* GdNbO4 [I4_1/a, #88]: DFT-r2SCAN (remark: elastically unstable) calculated density 6.80 g/cm3
* Ba3Rh3Sn [Cmcm]: DFT-r2SCAN distance between the nearest rhodium and tin atoms 2.68 Å, nearest-neighbour Rh–Rh distance 2.72 Å, distance between the nearest barium and rhodium atoms 3.07 Å
* Pt2IrO6 [C2/m]: r²SCAN+rVV10 ΔHf -0.6 eV atom⁻¹
* SrMg9Cu3 [C2/m]: DFT-r2SCAN nearest-neighbour Cu–Cu distance 2.74 Å, distance between the nearest magnesium and copper atoms 2.74 Å, distance between the nearest strontium and magnesium atoms 3.46 Å
* CrNaO8U2 [Cmmm, #65]: r²SCAN+U hole effective mass along a 1.9 mₑ, m*h,b 3.1 mₑ, hole effective mass along c 6.7 mₑ
* Sc2ZrRu3 [P-3m1]: DFT-r2SCAN product of resistivity and electron mean free path along the least favourable axis 9.64 ×10⁻¹⁶ Ω m²
* Sc2NiAu [P4/mmm]: DFT-r2SCAN electric field gradient Vzz at Sc 0.15 ×10²¹ V/m², Sc quadrupolar asymmetry parameter ηQ 0.00, Sc quadrupolar coupling magnitude 0.820 MHz, position of the highest-frequency peak in the scandium NQR spectrum 0.176 MHz, electric field gradient Vzz at Ni 0.62 ×10²¹ V/m², Ni quadrupolar asymmetry parameter ηQ 0.00
* CaGe6Ni4 [I-42m, #121]: DFT-r2SCAN volume-normalized absorption cross section of a small nanosphere in water (400–700 nm) 12 μm²/μm³, volume-normalized absorption cross section of a small nanosphere in water (700–1350 nm) 5.9 μm²/μm³
* Ge3Sc2Zn6 [P-62m, #189]: DFT-r2SCAN perceptual lightness L* 83, color coordinate a* -2, b* value 3, C* 3
* MgO4V2 [Cm, #8]: DFT-HSE06 calculated minimum direct band gap 2.92 eV
* Sc2Te3 [P-1, #2]: r²SCAN shifted to the HSE06 gap+SOC n(589 nm) nearly ⊥ ab 3.83, index of refraction at 39° to the a-axis for a wavelength of 589 nm 4.27, n (λ = 589 nm, E at 9° to b) 4.33
* PtZn7 [Fm-3m, #225]: DFT-r2SCAN average volume per atom 14 A^3/atom